{"formula": "CuAu-ordered AlGaN2", "case": "+2% (001) biaxial strain, out-of-plane dimension fixed", "xc": "DFT (PBEsol)", "average nearest-neighbor distance [Å]": 1.934, "shortest Al nearest-neighbour distance [Å]": 1.921, "longest Al–X distance (X = first-shell neighbor) [Å]": 1.921}
{"formula": "tantalum disulphide (TaS2)", "case": "sheet, strained +1.6% along both in-plane axes", "xc": "DFT (LDA)", "average nearest-neighbor distance [Å]": 2.456, "height difference Δz between the highest and lowest atoms [Å]": 3.013, "shortest Ta nearest-neighbour distance [Å]": 2.456, "longest Ta–X distance (X = first-shell neighbor) [Å]": 2.456}
{"formula": "Co3PtSi4", "sg": "R3", "case": "+1.12% [11-20]/[0001] shear strain", "xc": "DFT (PBEsol)", "average nearest-neighbor distance [Å]": 2.346, "shortest Co nearest-neighbour distance [Å]": 2.334, "longest Co–X distance (X = first-shell neighbor) [Å]": 2.822}
{"formula": "CuVO2S", "sg": "P4/mmm", "case": "on the lattice of CdVO2S", "xc": "DFT (PBE)", "average nearest-neighbor distance [Å]": 2.161, "average Cu-site bond length (4 nearest neighbors) [Å]": 2.637}
{"formula": "Si5C", "sg": "P3m1", "case": "at the lattice parameters of Ge5C", "xc": "DFT (PBEsol)", "average nearest-neighbor distance [Å]": 2.208, "mean first-shell distance at the Si site [Å]": 2.341}
{"formula": "CdZnSSe", "sg": "P3m1", "case": "+3.38% [0001]/[11-20] shear strain", "xc": "DFT (PBE)", "average nearest-neighbor distance [Å]": 2.484, "shortest Se nearest-neighbour distance [Å]": 2.477, "longest Se–X distance (X = first-shell neighbor) [Å]": 2.624}
{"formula": "CdBi2Te4", "case": "sheet, at the lattice parameters of MnBi2Te4", "xc": "DFT (r2SCAN)", "average nearest-neighbor distance [Å]": 3.035, "height difference Δz between the highest and lowest atoms [Å]": 11.10, "average Cd-site bond length (6 nearest neighbors) [Å]": 3.026}
{"formula": "LaGaO3", "sg": "Imma", "case": "-2.4% biaxial strain in the (010) plane, other dimensions held", "xc": "DFT (PBEsol)", "average nearest-neighbor distance [Å]": 2.019, "shortest Ga nearest-neighbour distance [Å]": 1.924, "longest Ga–X distance (X = first-shell neighbor) [Å]": 1.974}
{"formula": "Ba2S3", "sg": "I41md", "case": "ε = +4.5% along [001], all other strain components zero", "xc": "DFT (PBEsol)", "average nearest-neighbor distance [Å]": 2.673, "shortest S nearest-neighbour distance [Å]": 2.105, "longest S–X distance (X = first-shell neighbor) [Å]": 3.375}
{"formula": "Ga2SeS", "case": "sheet", "xc": "DFT (LDA)", "average nearest-neighbor distance [Å]": 2.372, "height difference Δz between the highest and lowest atoms [Å]": 4.654, "a [Å]": 3.619, "average Ga-site bond length (4 nearest neighbors) [Å]": 2.382}
{"formula": "hafnium(IV) selenide (HfSe2)", "case": "sheet, +2.4% in-plane uniaxial strain perpendicular to the shortest lattice vector, other dimensions fixed", "xc": "DFT (LDA)", "average nearest-neighbor distance [Å]": 2.639, "height difference Δz between the highest and lowest atoms [Å]": 3.081, "shortest Se nearest-neighbour distance [Å]": 2.639, "longest Se–X distance (X = first-shell neighbor) [Å]": 2.655}
{"formula": "InSe", "case": "sheet, +1.2% uniaxial strain in its plane, at right angles to a shortest lattice vector", "xc": "DFT (PBE)", "average nearest-neighbor distance [Å]": 2.677, "height difference Δz between the highest and lowest atoms [Å]": 5.356, "shortest In nearest-neighbour distance [Å]": 2.677, "longest In–X distance (X = first-shell neighbor) [Å]": 2.817, "in-plane transverse strain [%]": -0.312}
{"formula": "CoPdSi2", "sg": "P21/m", "case": "at the lattice parameters of PtPdSi2", "xc": "DFT (PBE)", "average nearest-neighbor distance [Å]": 2.392, "average Co-site bond length (10 nearest neighbors) [Å]": 2.623}
{"formula": "Pb3Si3N8", "sg": "R3", "case": "on the lattice of Ge3Si3N8", "xc": "DFT (PBEsol)", "average nearest-neighbor distance [Å]": 1.828, "average Pb-site bond length (4 nearest neighbors) [Å]": 2.057}
{"formula": "WTeSe", "case": "sheet, strained +0.75% along both in-plane axes", "xc": "DFT (PBEsol)", "average nearest-neighbor distance [Å]": 2.588, "height difference Δz between the highest and lowest atoms [Å]": 3.744, "shortest W nearest-neighbour distance [Å]": 2.528, "longest W–X distance (X = first-shell neighbor) [Å]": 2.712}
{"formula": "HfZrSi2O8", "sg": "C222", "case": "at the lattice parameters of HfZrTi2O8", "xc": "DFT (PBE)", "average nearest-neighbor distance [Å]": 1.912, "average Si-site bond length (6 nearest neighbors) [Å]": 1.926}